Calculated properties

polar orthorhombic (Pca21) ZrO2 with Nd on 6.25% of the cation sites and compensating vacancies on 1.56% of the O sites, (001) film at -2% biaxial strain, one quasi-random Zr30Nd2O63 cell, uniform polarization reversal with oxygen crossing the cation planes, through Pbcm
functional: r2SCAN+rVV10
remark: 4f levels left out
cell volume per cation at the saddle point: 33.25 Å^3
calculated energy band gap (at the transition state): 3.7 eV

Sr,W co-doped antipolar orthorhombic Pbca HfO<sub>2</sub> with 6.25% Sr and 6.25% W on the cation sites, no applied stress, one SQS realization with cell contents Hf<sub>28</sub>Sr<sub>2</sub>W<sub>2</sub>O<sub>64</sub>
functional: r2SCAN+rVV10
cell volume divided by the number of cation sites: 33.35 Å^3